First-principles data

r2SCAN+rVV10 run on chalcopyrite ZnGeP₂(110) surface (I-42d, no. 122) finished: VBM depth below vacuum (semi-local functional) = 5.42 eV, electron affinity at the semilocal level = 4.04 eV; vs experiment: ZnGeP2 (I-42d): electron affinity 3.58 eV
r2SCAN+rVV10 run on Al₂TeSe(001) surface (P2₁/m, no. 11) finished: VBM depth below vacuum (semi-local functional) = 5.19 eV, electron affinity at the semilocal level = 3.69 eV
r2SCAN+rVV10 run on ThNI(001) surface (P4/nmm, no. 129) finished: VBM depth below vacuum (semi-local functional) = 6.20 eV, electron affinity at the semilocal level = 3.12 eV
r2SCAN+rVV10 run on chalcopyrite CdGeP2 (I-42d), (110) surface finished: VBM depth below vacuum (semi-local functional) = 5.36 eV, electron affinity at the semilocal level = 4.06 eV; vs experiment: CdGeP2 (chalcopyrite, I-42d): electron affinity 3.98 eV
r²SCAN run on chalcopyrite CuAlS₂(101) surface finished: VBM depth below vacuum (semi-local functional) = 5.58 eV, electron affinity at the semilocal level = 3.33 eV
r2SCAN+rVV10 run on Si₂O₃Cl₂(001) surface (C2, no. 5) finished: VBM depth below vacuum (semi-local functional) = 8.50 eV, electron affinity at the semilocal level = 2.10 eV
r2SCAN+rVV10 run on SnP₂S₆(0001) surface (R3, no. 146) finished: VBM depth below vacuum (semi-local functional) = 6.49 eV, electron affinity at the semilocal level = 5.04 eV
r2SCAN+rVV10 run on TlIF₄(001) surface (P4/m, no. 83), against: CdTe finished: VBM depth below vacuum (semi-local functional) = 5.69 eV, electron affinity at the semilocal level = 2.91 eV
r2SCAN+rVV10 run on CaPbGe₂Cl₁₄(0001) surface (P-31c, no. 163) finished: VBM depth below vacuum (semi-local functional) = 8.40 eV, electron affinity at the semilocal level = 6.22 eV
r2SCAN+rVV10 run on Hf2Br6Cl (C2/m), (010) surface, against: TiO2 finished: VBM depth below vacuum (semi-local functional) = 5.10 eV, electron affinity at the semilocal level = 4.61 eV
r2SCAN+rVV10 run on SnGeO₃(0001) surface (R-3, no. 148) finished: VBM depth below vacuum (semi-local functional) = 4.79 eV, electron affinity at the semilocal level = 2.74 eV
r2SCAN+rVV10 run on Tl₅TeI₃(011) surface (P1, no. 1) finished: VBM depth below vacuum (semi-local functional) = 5.09 eV, electron affinity at the semilocal level = 3.51 eV